DFT results

[r2SCAN+rVV10 on rev-vdW-DF2 geometries] clean MgO(100) surface, ordered monolayer of the phosphonic acid C12H27O3P (R-PO(OH)2 → RPO3H* + H*, R = dodecyl, H* on a surface anion), 4.55 molecules per nm², 2 per cell (remark: this kind of calculation missed its lab check; such changes were mostly too negative; protons moved, so the layer isn't quite the equation's product; the molecules pull a cation off the surface, and may etch it): ΔWF upon coating (vacuum-level offset, band bending not included) = 0.17 eV
[BEEF-vdW on rev-vdW-DF2 geometries] bare ZnO(10-10) in the wurtzite structure, ordered monolayer of the carboxylic acid C19H38O2 (R-COOH → RCOO* + H*, R = octadecyl, H* on a surface anion), 3.98 molecules per nm², 2 per cell (remark: this kind of calculation missed its lab check; such changes were mostly too negative): ΔWF upon coating (vacuum-level offset, band bending not included) = -0.53 eV